First-principles data

compound	system	functional	remark	intensity-weighted average harmonic wavenumber [1/cm]	harmonic band position after H → D exchange [1/cm]
bare α-quartz SiO2(0001) reconstructed with surface Si-O-Si bridges	band of the rock of CH3 bonded to Si (the highest in wavenumber of 3 such; 3 modes per cell) at the reacting site after the step SiMe3(NMe2) → SiMe3* + NMe2*, 1.4 nm² cell	r²SCAN+rVV10	such values missed their lab check in r2SCAN+rVV10; the product may have lower forms	859	747